| crystal | space group | case | functional | result |
|---|---|---|---|---|
| triclinic Hf$_{2}$S$_{2}$SeTe | P1 | nitrogen atom occupying a sulfur lattice site (site 2 of 4), 1 in 8 | HSE06+D3(BJ) | substitution energy 1.59 eV |
| rhombohedral PbSSeSn | R-3m | (10-10) face, 3.6 Å film | HSE06 hybrid DFT | electron affinity 3.64 eV |